## non-crystalline In–Ga–Zn oxide with [In]:[Ga]:[Zn] = 1:1:2, Zn atom (neighbours O at 1.92, 1.94, 2.11, 2.14 and 2.26 Å; nearest metal Zn at 2.77 Å; 3.85 Å from the defect) at interstitial H (charge 0; as H on metal; nearest metals Zn at 1.7 Å, Zn at 1.7 Å, Ga at 2.7 Å, Zn at 3.1 Å and In at 3.2 Å)
r²SCAN results
remark: a learned potential made the glass; the structure isn't a minimum in HSE06; the isotropic part lacks core polarization; this form is never the stable one in HSE06
⁶⁷Zn isotropic hyperfine parameter A_iso: -6.9 MHz
principal value of A(⁶⁷Zn) with the smallest magnitude: -4.7 MHz
intermediate-magnitude principal value of the ⁶⁷Zn hyperfine tensor: -7.0 MHz
⁶⁷Zn hyperfine coupling Azz (largest-magnitude principal value): -9.0 MHz

## amorphous InGaZnO4, Zn atom (neighbours O at 1.96, 2.00, 2.01 and 2.07 Å; nearest metal In at 2.95 Å; 2.26 Å from the defect) at an O vacancy holding one H (charge 0; as H on metal; the missing O was bonded to 2 In, 1 Ga and 1 Zn; nearest metals Ga at 2.1 Å, In at 2.2 Å, Zn at 2.3 Å, In at 2.3 Å and Zn at 3.3 Å)
HSE06 on r2SCAN geometries results
remark: not checked against measurements; a learned potential made the glass; the structure isn't a minimum in HSE06; it may ionize in a larger cell; the isotropic part lacks core polarization; this form is never the stable one in HSE06
⁶⁷Zn isotropic hyperfine parameter A_iso: 22.4 MHz
principal value of A(⁶⁷Zn) with the smallest magnitude: 19.0 MHz
intermediate-magnitude principal value of the ⁶⁷Zn hyperfine tensor: 19.7 MHz
⁶⁷Zn hyperfine coupling Azz (largest-magnitude principal value): 28.4 MHz

## amorphous Ga-Zn oxide (Ga:Zn = 2:1), Zn atom (neighbours O at 1.94, 2.02 and 2.02 Å; H at 1.80 Å; nearest metal Ga at 2.78 Å; 1.8 Å from the defect) at an O vacancy holding one H (charge 0; as H on metal; the missing O was bonded to 2 Ga and 1 Zn; nearest metals Ga at 1.7 Å, Ga at 2.1 Å, Zn at 2.2 Å, Ga at 3.1 Å and Ga at 3.3 Å)
LAK on r2SCAN geometries results
remark: not checked against measurements; a learned potential made the glass; it may ionize in a larger cell; the isotropic part lacks core polarization; this form is never the stable one in HSE06
⁶⁷Zn isotropic hyperfine parameter A_iso: 46.9 MHz
principal value of A(⁶⁷Zn) with the smallest magnitude: 44.6 MHz
intermediate-magnitude principal value of the ⁶⁷Zn hyperfine tensor: 45.4 MHz
⁶⁷Zn hyperfine coupling Azz (largest-magnitude principal value): 50.6 MHz

## non-crystalline In–Ga–Zn oxide with [In]:[Ga]:[Zn] = 3:1:1, Zn atom (neighbours O at 1.91, 1.94, 1.98 and 2.15 Å; H at 1.98 Å; nearest metal Zn at 2.82 Å; 1.98 Å from the defect) at an O vacancy holding two H (charge +1; as two H on metals; the missing O was bonded to 1 In and 3 Zn; nearest metals Zn at 2.0 Å, Zn at 2.1 Å, In at 2.2 Å, Zn at 2.8 Å and Zn at 3.3 Å)
r²SCAN results
remark: a learned potential made the glass; the structure isn't a minimum in HSE06; the isotropic part lacks core polarization; this form is never the stable one in HSE06
⁶⁷Zn isotropic hyperfine parameter A_iso: -48.3 MHz
principal value of A(⁶⁷Zn) with the smallest magnitude: -38.8 MHz
intermediate-magnitude principal value of the ⁶⁷Zn hyperfine tensor: -44.2 MHz
⁶⁷Zn hyperfine coupling Azz (largest-magnitude principal value): -61.9 MHz

## amorphous GaZnO_x (Ga/Zn = 1/1), Zn atom (neighbours O at 1.89, 1.99 and 2.00 Å; nearest metal Zn at 2.85 Å; 2.96 Å from the defect) at an O vacancy (charge +1; the missing O was bonded to 2 Ga and 1 Zn; nearest metals Ga at 1.7 Å, Ga at 2.9 Å, Zn at 3.0 Å, Ga at 3.0 Å and Ga at 3.7 Å)
r²SCAN results
remark: not checked against measurements; a learned potential made the glass; the isotropic part lacks core polarization; this form is never the stable one in HSE06
⁶⁷Zn isotropic hyperfine parameter A_iso: 3.7 MHz
principal value of A(⁶⁷Zn) with the smallest magnitude: 3.4 MHz
intermediate-magnitude principal value of the ⁶⁷Zn hyperfine tensor: 3.5 MHz
⁶⁷Zn hyperfine coupling Azz (largest-magnitude principal value): 4.3 MHz

## amorphous In-Ga-Zn oxide (In:Ga:Zn = 1:3:6), Zn atom (neighbours O at 1.94, 1.94 and 1.97 Å; nearest metal Ga at 2.62 Å; 5.56 Å from the defect) at an O vacancy holding one H (charge 0; as H on metal; the missing O was bonded to 2 Ga and 2 Zn; nearest metals Zn at 1.8 Å, Zn at 2.2 Å, Ga at 2.7 Å, Ga at 3.1 Å and Ga at 3.4 Å)
r²SCAN results
remark: not checked against measurements; a learned potential made the glass; the isotropic part lacks core polarization; this form is never the stable one in HSE06
⁶⁷Zn isotropic hyperfine parameter A_iso: 121 MHz
principal value of A(⁶⁷Zn) with the smallest magnitude: 109 MHz
intermediate-magnitude principal value of the ⁶⁷Zn hyperfine tensor: 118 MHz
⁶⁷Zn hyperfine coupling Azz (largest-magnitude principal value): 135 MHz

## amorphous GaZnO_x (Ga/Zn = 5/1), Zn atom (neighbours O at 1.93, 1.96, 2.02 and 2.24 Å; nearest metal Ga at 2.89 Å; 4.42 Å from the defect) at an O vacancy holding one H (charge 0; as H on metal; the missing O was bonded to 3 Ga; nearest metals Ga at 1.9 Å, Ga at 1.9 Å, Ga at 2.0 Å, Ga at 3.6 Å and Zn at 3.7 Å)
r²SCAN results
remark: not checked against measurements; a learned potential made the glass; the isotropic part lacks core polarization; this form is never the stable one in HSE06
⁶⁷Zn isotropic hyperfine parameter A_iso: 17.0 MHz
principal value of A(⁶⁷Zn) with the smallest magnitude: 16.2 MHz
intermediate-magnitude principal value of the ⁶⁷Zn hyperfine tensor: 16.3 MHz
⁶⁷Zn hyperfine coupling Azz (largest-magnitude principal value): 18.7 MHz

## amorphous GaZnO_x (Ga/Zn = 1/2), Zn atom (neighbours O at 1.90, 1.91, 2.04 and 2.06 Å; nearest metal Zn at 2.65 Å; 3.97 Å from the defect) at an O vacancy holding one H (charge 0; as H on metal; the missing O was bonded to 2 Ga and 2 Zn; nearest metals Ga at 1.8 Å, Zn at 2.6 Å, Zn at 2.8 Å, Zn at 3.3 Å and Ga at 3.4 Å)
r²SCAN results
remark: not checked against measurements; a learned potential made the glass; the isotropic part lacks core polarization; this form is never the stable one in HSE06
⁶⁷Zn isotropic hyperfine parameter A_iso: 6.6 MHz
principal value of A(⁶⁷Zn) with the smallest magnitude: 5.8 MHz
intermediate-magnitude principal value of the ⁶⁷Zn hyperfine tensor: 6.1 MHz
⁶⁷Zn hyperfine coupling Azz (largest-magnitude principal value): 7.9 MHz

## non-crystalline In–Ga–Zn oxide with [In]:[Ga]:[Zn] = 2:1:1, Zn atom (neighbours O at 1.92, 1.94, 1.96 and 2.12 Å; H at 1.73 Å; nearest metal In at 2.93 Å; 1.73 Å from the defect) at interstitial H (charge 0; as H on metal; nearest metals Zn at 1.7 Å, In at 2.5 Å, Ga at 2.6 Å, In at 2.7 Å and In at 2.7 Å)
LAK on r2SCAN geometries results
remark: a learned potential made the glass; the isotropic part lacks core polarization; this form is never the stable one in HSE06
⁶⁷Zn isotropic hyperfine parameter A_iso: -70.9 MHz
principal value of A(⁶⁷Zn) with the smallest magnitude: -56.1 MHz
intermediate-magnitude principal value of the ⁶⁷Zn hyperfine tensor: -61.1 MHz
⁶⁷Zn hyperfine coupling Azz (largest-magnitude principal value): -95.3 MHz

## amorphous InZnO_x (In/Zn = 1/3), Zn atom (neighbours O at 2.00, 2.01, 2.05 and 2.08 Å; H at 1.68 Å; nearest metal Zn at 2.80 Å; 1.68 Å from the defect) at interstitial H (charge 0; as H on metal; nearest metals Zn at 1.7 Å, Zn at 2.0 Å, Zn at 2.2 Å, Zn at 2.7 Å and Zn at 2.8 Å)
LAK on r2SCAN geometries results
remark: a learned potential made the glass; the structure isn't a minimum in HSE06; the isotropic part lacks core polarization; this form is never the stable one in HSE06
⁶⁷Zn isotropic hyperfine parameter A_iso: -7.7 MHz
principal value of A(⁶⁷Zn) with the smallest magnitude: -9.7 MHz
intermediate-magnitude principal value of the ⁶⁷Zn hyperfine tensor: 10.9 MHz
⁶⁷Zn hyperfine coupling Azz (largest-magnitude principal value): -24.4 MHz

## non-crystalline In–Ga–Zn oxide with [In]:[Ga]:[Zn] = 1:3:2, Zn atom (neighbours O at 1.96, 1.96, 1.98 and 2.10 Å; H at 1.79 Å; nearest metal Zn at 2.96 Å; 1.79 Å from the defect) at interstitial H (charge 0; as H on metal; nearest metals Zn at 1.8 Å, Ga at 1.9 Å, Ga at 2.8 Å, Ga at 2.8 Å and Zn at 3.1 Å)
LAK on r2SCAN geometries results
remark: a learned potential made the glass; the isotropic part lacks core polarization; this form is never the stable one in HSE06
⁶⁷Zn isotropic hyperfine parameter A_iso: -48.9 MHz
principal value of A(⁶⁷Zn) with the smallest magnitude: -39.1 MHz
intermediate-magnitude principal value of the ⁶⁷Zn hyperfine tensor: -42.8 MHz
⁶⁷Zn hyperfine coupling Azz (largest-magnitude principal value): -64.9 MHz

## amorphous GaZnO_x (Ga/Zn = 1/5), Zn atom (neighbours O at 1.88 and 1.92 Å; nearest metal Zn at 2.70 Å; 1.5 Å from the defect) with the most spin in its sphere at an O vacancy (charge +1; the missing O was bonded to 1 Ga and 2 Zn; nearest metals Zn at 1.5 Å, Zn at 1.8 Å, Ga at 2.9 Å, Zn at 3.0 Å and Zn at 3.5 Å)
LAK on r2SCAN geometries results
remark: not checked against measurements; a learned potential made the glass; it may ionize in a larger cell; the isotropic part lacks core polarization; this form is never the stable one in HSE06
⁶⁷Zn isotropic hyperfine parameter A_iso: 481 MHz
principal value of A(⁶⁷Zn) with the smallest magnitude: 470 MHz
intermediate-magnitude principal value of the ⁶⁷Zn hyperfine tensor: 472 MHz
⁶⁷Zn hyperfine coupling Azz (largest-magnitude principal value): 499 MHz

## non-crystalline In–Ga–Zn oxide with [In]:[Ga]:[Zn] = 1:2:1, Zn atom (neighbours O at 1.90, 1.94 and 2.00 Å; nearest metal Ga at 2.85 Å; 1.85 Å from the defect) with the most spin in its sphere at an O vacancy (charge +1; the missing O was bonded to 1 Ga and 3 Zn; nearest metals Zn at 1.8 Å, Zn at 1.8 Å, Zn at 2.1 Å, Ga at 2.7 Å and In at 3.5 Å)
r²SCAN results
remark: not checked against measurements; a learned potential made the glass; it may ionize in a larger cell; the isotropic part lacks core polarization; this form is never the stable one in HSE06
⁶⁷Zn isotropic hyperfine parameter A_iso: 254 MHz
principal value of A(⁶⁷Zn) with the smallest magnitude: 244 MHz
intermediate-magnitude principal value of the ⁶⁷Zn hyperfine tensor: 248 MHz
⁶⁷Zn hyperfine coupling Azz (largest-magnitude principal value): 271 MHz

## amorphous In-Zn oxide (In:Zn = 1:2), Zn atom (neighbours O at 1.93, 1.96 and 2.00 Å; nearest metal Zn at 2.86 Å; 1.95 Å from the defect) at an O vacancy holding one H (charge 0; as H on metal; the missing O was bonded to 1 In and 3 Zn; nearest metals In at 1.9 Å, Zn at 1.9 Å, In at 2.4 Å, In at 2.6 Å and Zn at 3.2 Å)
HSE06 on r2SCAN geometries results
remark: not checked against measurements; a learned potential made the glass; it may ionize in a larger cell; the isotropic part lacks core polarization; this form is never the stable one in HSE06
⁶⁷Zn isotropic hyperfine parameter A_iso: 207 MHz
principal value of A(⁶⁷Zn) with the smallest magnitude: 199 MHz
intermediate-magnitude principal value of the ⁶⁷Zn hyperfine tensor: 200 MHz
⁶⁷Zn hyperfine coupling Azz (largest-magnitude principal value): 223 MHz

## amorphous In-Ga-Zn oxide (In:Ga:Zn = 5:1:6), Zn atom (neighbours O at 1.99, 1.99, 2.07, 2.14 and 2.31 Å; H at 1.80 Å; nearest metal Zn at 2.50 Å; 1.8 Å from the defect) at interstitial H (charge 0; as H on metal; nearest metals Zn at 1.8 Å, Zn at 1.8 Å, Zn at 1.8 Å, In at 2.9 Å and Zn at 3.3 Å)
HSE06 on r2SCAN geometries results
remark: a learned potential made the glass; the structure isn't a minimum in HSE06; the isotropic part lacks core polarization; this form is never the stable one in HSE06
⁶⁷Zn isotropic hyperfine parameter A_iso: -43.0 MHz
principal value of A(⁶⁷Zn) with the smallest magnitude: -34.8 MHz
intermediate-magnitude principal value of the ⁶⁷Zn hyperfine tensor: -41.0 MHz
⁶⁷Zn hyperfine coupling Azz (largest-magnitude principal value): -53.0 MHz

## non-crystalline In–Ga–Zn oxide with [In]:[Ga]:[Zn] = 2:1:2, Zn atom (neighbours O at 1.85, 1.91 and 2.10 Å; nearest metal Zn at 2.73 Å; 1.89 Å from the defect) at an O vacancy (charge +1; the missing O was bonded to 1 In and 3 Zn; nearest metals Zn at 1.6 Å, Zn at 1.9 Å, In at 2.5 Å, Zn at 3.2 Å and Zn at 3.5 Å)
r²SCAN results
remark: not checked against measurements; a learned potential made the glass; the isotropic part lacks core polarization; this form is never the stable one in HSE06
⁶⁷Zn isotropic hyperfine parameter A_iso: 150 MHz
principal value of A(⁶⁷Zn) with the smallest magnitude: 140 MHz
intermediate-magnitude principal value of the ⁶⁷Zn hyperfine tensor: 145 MHz
⁶⁷Zn hyperfine coupling Azz (largest-magnitude principal value): 167 MHz